Computed values

- Mg₃ZnSTeSe₂ (Amm2): PBEsol density 3.664 g/cm³, mean distance to the nearest neighbour 2.519 Å, lattice constant a 4.161 Å, lattice constant b 8.410 Å, lattice constant c 11.81 Å, mean distance from the Mg site to its 4 nearest neighbours 2.594 Å
- In₃Al₂As₅ (R3m): r2SCAN density 4.912 g/cm³, mean distance to the nearest neighbour 2.526 Å, lattice constant a 4.194 Å, lattice constant c 51.46 Å, mean distance from the As site to its 4 nearest neighbours 2.572 Å